crystal, symmetry, case, functional, result
CsRb2NbSe3Te, Cm, +2% uniaxial strain along [010], AM05, strain energy 0.526 meV per atom; σ_uniaxial (tensile > 0) 0.220 GPa
LaIrH₆, R-3m, "biaxially strained by +2.4% in the (11-20) plane, cell otherwise fixed", PBEsol, strain energy 5.461 meV per atom; avg. in-plane stress (+ = tension) 3.855 GPa
AlB₄N₃P₂, R3m, under biaxial strain of -3% in the (0001) plane, PBEsol, strain energy 26.95 meV per atom; avg. in-plane stress (+ = tension) -16.68 GPa
CaGe₄O₉, C2, "biaxially strained by +1% in the (010) plane, cell otherwise fixed", PBEsol, strain energy 2.213 meV per atom; avg. in-plane stress (+ = tension) 2.868 GPa
3R-WS2, R3m, +1.2% shear strain between [11-20] and [1-100], GFN1-xTB (tight binding), strain energy 0.641 meV per atom; τ 1.008 GPa
CaSbO₂Cl, P2₁/m, under biaxial strain of -2% in the (001) plane, PBEsol, strain energy 4.255 meV per atom; avg. in-plane stress (+ = tension) -1.852 GPa
Mg₃SSe₂, Immm, under biaxial strain of -2% in the (001) plane, PBEsol, strain energy 7.528 meV per atom; avg. in-plane stress (+ = tension) -3.182 GPa
Ge, P4₃2₁2, under +1.12% shear between [110] and [001], GFN1-xTB (tight binding), strain energy 0.335 meV per atom; τ 0.429 GPa
K2CaH3F, Immm, +0.5% biaxial strain in the (001) plane, PBEsol, strain energy 0.126 meV per atom; avg. in-plane stress (+ = tension) 0.345 GPa
PtS, P4₂/m, -1.5% [110] uniaxial strain, PET-MAD-S 1.6 (machine-learned potential), strain energy 1.752 meV per atom; σ_uniaxial (tensile > 0) -2.117 GPa
wurtzite ZnTe, P6₃mc, under +1.2% shear between [11-20] and [0001], MS0, strain energy -0.166 meV per atom; τ 0.011 GPa
Cu₂TeBr₆, R-3, -2.4% [1-100] uniaxial strain, rVV10, strain energy 1.690 meV per atom; σ_uniaxial (tensile > 0) -0.816 GPa